- MoTmO4Cl [No. 12]: DFT (r2SCAN) effective mass of electrons 1.60 m0